DFT results

crystal; system; functional; remark; result
Hf0.5Zr0.5O2 in the tetragonal P42/nmc structure with Lu replacing 18.8% of the cations, charge-balanced by vacancies on 4.69% of the O sites; stress-free, one quasi-random Hf13Zr13Lu6O61 cell; DFT (r2SCAN); "not checked against measurements; the tetragonal cell is distorted, and is tetragonal only on average; nearer to cubic than to tetragonal"; mean optical permittivity 4.71
the reaction CH2CCH* → CHCCH* + H* on Cu(111); -; harmonic transition-state theory on rev-vdW-DF2; this method missed its lab check on barriers; "log10 of the forward rate constant in s⁻¹ (200 °C) 0.0; log10 of the forward rate constant in s⁻¹ (300 °C) 2.3; log10 of the forward rate constant in s⁻¹ (400 °C) 3.8; log10 of the backward rate constant in s⁻¹ (300 °C, per site at unit coverages) 7.0"